{"compound": "stannite Cu2HgSnSe4", "space_group": "I-42m", "system": "Si substituting for Sn, 1 in 5", "expt.": "undoped Cu2HgSnSe4 (tetragonal, I-42m): band gap = 0.17 eV", "method": "HISS", "calculated maximum gap around the Fermi energy [eV]": 0.779, "calculated energy gap between occupied and unoccupied states [eV]": 0.779}
{"compound": "orthorhombic HfInMnS3", "space_group": "#63", "system": "V_Mn⁰, 36-atom cell", "method": "r²SCAN", "remark": "not the ground state", "average outward breathing displacement of the defect's nearest neighbours [Å]": -0.005, "max. displacement of host atoms [Å]": 0.280}
{"compound": "Li2CrO2F", "space_group": "P-3m1", "system": "neutral O interstitial, 24-atom cell", "method": "r²SCAN", "remark": "not the ground state", "net magnetic moment of the simulation cell (spin only) [Bohr magnetons]": 12, "maximum local spin moment [Bohr magnetons]": 2.572}
{"compound": "Mg3ZnO4", "space_group": "R3m", "system": "Ag substituting for Mg (site 2 of 6), 16.7% Ag", "method": "r²SCAN", "lattice parameter a [Å]": 3.010, "c-axis lattice parameter [Å]": 60.69, "relative change in volume per atom [%]": 4.278}
{"compound": "L12 NbRu3", "space_group": "#221", "system": "Al_Nb, 25% Al", "method": "r²SCAN", "density of states within about 0.4 eV of the Fermi energy [states/eV per atom]": 1.097}
{"compound": "tetragonal MnO4Ti(100) surface", "space_group": "#119", "system": "5.6 Å film", "method": "GGA-PBEsol", "vacuum work function [eV]": 5.69}
{"compound": "orthorhombic AlIn6Sb7", "space_group": "#44", "system": "V_Sb⁰ (site 1 of 4), 28-atom cell", "method": "HSE", "calculated energy gap between occupied and unoccupied states [eV]": 0.000}
{"compound": "orthorhombic Cr6PtRh5(001) surface", "space_group": "#71", "system": "5.6 Å film", "method": "v2-sregTM", "remark": "doubtful: the cells may be in different spin or electronic states, so their differences needn't come from the stated change", "magnetic moment per atom [μ_B/atom]": 0.57}
{"compound": "rhombohedral Co9NbTa2(0001) surface", "space_group": "#166", "system": "18.5 Å film", "method": "HSEsol", "calculated band gap [eV]": 0.00}
{"compound": "tetragonal AsO4Pd", "space_group": "#109", "method": "SevenNet-0 (machine-learned potential)", "volume [Å3/atom]": 10.8}
{"compound": "orthorhombic Ag2AsS4Tl(010) surface", "space_group": "#23", "system": "16.9 Å film", "method": "WC", "remark": "doubtful: the cells may differ in a second way, such as a distortion that only some of them made, so their differences needn't come from the stated change", "valence band maximum below the vacuum level [eV]": 5.09}
{"compound": "ScTe4", "system": "(100) film, about 13 Å thick, with Se for the outermost Te", "method": "HSE12s+SOC", "calculated band gap [eV]": 0.00}
{"compound": "monoclinic NiYZn3", "space_group": "#11", "method": "r2SCAN+rVV10", "enthalpy of formation [eV per atom]": -0.32}
{"compound": "monoclinic C3Hf2N4Zr5", "space_group": "#8", "system": "V_Zr⁰ (site 3 of 5), 42-atom cell", "method": "r²SCAN", "density of states within about 0.4 eV of the Fermi energy [states/eV per atom]": 0.208}
{"compound": "Mg2CdSe2Te", "space_group": "Cm", "system": "Tl substituting for Cd, 1 in 6", "method": "r²SCAN", "lattice parameter a [Å]": 7.548, "length of lattice vector b [Å]": 13.23, "c-axis lattice parameter [Å]": 7.091, "mean dopant–neighbour distance over the 4 closest atoms [Å]": 2.962, "relative change in volume per atom [%]": 1.175}
{"compound": "tetragonal Cd2MgSe4Zn", "space_group": "#111", "system": "Zn_Cd⁰, 32-atom cell", "method": "DD-r2SCANH", "calculated maximum gap around the Fermi energy [eV]": 2.601, "calculated energy gap between occupied and unoccupied states [eV]": 2.601}
{"compound": "AuTi", "system": "(100)-cut slab, about 14 Å thick, with Cu for the outermost Au", "method": "HSE12s", "magnetic moment per atom [μ_B/atom]": 0.79}
{"compound": "monoclinic AsGa4InP4(010) surface", "space_group": "#8", "system": "7.9 Å film", "method": "HISS+SOC", "valence band maximum below the vacuum level [eV]": 5.98}
{"compound": "tetragonal As2NbSi2Ti", "space_group": "#99", "system": "Ti-site vanadium, 1 in 4", "method": "HSE12s", "density of states within about 0.4 eV of the Fermi energy [states/eV per atom]": 0.230}
{"compound": "trigonal HfNSc(11-20) surface", "space_group": "#156", "system": "6.4 Å film", "method": "r2SCAN+SOC", "remark": "doubtful: it includes the strain energy of another functional's geometry", "specific surface energy [J/m²]": 1.99}
{"compound": "Ta2W", "system": "(110)-cut slab, about 9 Å thick ({611} on the underlying cubic axes), with Nb for the outermost W", "method": "HSE", "calculated band gap [eV]": 0.00}
{"compound": "tetragonal Mg2Sn5", "space_group": "#127", "method": "r2SCAN+D3(BJ)-ATM", "remark": "doubtful: it includes the strain energy of another functional's geometry", "enthalpy of formation [eV per atom]": -0.01}
{"compound": "rhombohedral Cd3RhYZn", "space_group": "#160", "method": "HSE", "remark": "doubtful: it includes the strain energy of another functional's geometry", "YRhZn4–YRhCd4 mixing energy (F-43m endmembers as reference) [meV per atom]": 23.49}
{"compound": "orthorhombic Cu12GaGe3", "space_group": "#42", "method": "r²SCAN", "volume [Å3/atom]": 12.3}
{"compound": "Fe2CoPd3", "space_group": "P4/mmm", "method": "GGA-PBEsol", "elastic stiffness coefficient c13 [GPa]": 152.4, "elastic stiffness coefficient c33 [GPa]": 296.2, "elastic stiffness coefficient c44 [GPa]": 118.3, "maximum local spin moment [Bohr magnetons]": 2.936, "ν (Hill average)": 0.298, "isotropic aggregate VP [km s⁻¹]": 5.592}
{"compound": "Ti2Cr2C3", "space_group": "C2/m", "system": "(001) surface, 4.8 Å film", "method": "r²SCAN", "remark": "doubtful: the cells may be in different spin or electronic states, so their differences needn't come from the stated change", "density of states within about 0.2 eV of the Fermi energy [states/eV per atom]": 0.580}
{"compound": "hexagonal SSeTlY(11-20) surface", "space_group": "#186", "system": "10.1 Å film", "method": "r²SCAN", "specific surface energy [J/m²]": 0.64}
{"compound": "hexagonal C2CuGaHf4", "space_group": "#187", "system": "Zn_Cu, 1 in 4", "method": "HSE", "density of states within about 0.4 eV of the Fermi energy [states/eV per atom]": 0.380}
{"compound": "monoclinic Hf3PTe3(010) surface", "space_group": "#11", "system": "5.7 Å film", "method": "SevenNet-0 (machine-learned potential)", "specific surface energy [J/m²]": 0.84}
{"compound": "HfTiNiSi3", "space_group": "Amm2", "system": "(010) surface, 3.7 Å film", "method": "MACE-MPA-0 (machine-learned potential)", "specific surface energy [J/m²]": 1.68}
{"compound": "orthorhombic AuPSr(100) surface", "space_group": "#71", "system": "8.6 Å film", "method": "GGA-PBEsol", "electron affinity (EA) [eV]": 3.39}
{"compound": "monoclinic Al2Au8Mg(100) surface", "space_group": "#12", "system": "13.8 Å film", "method": "r²SCAN", "remark": "doubtful", "density of states within about 0.2 eV of the Fermi energy [states/eV per atom]": 0.228}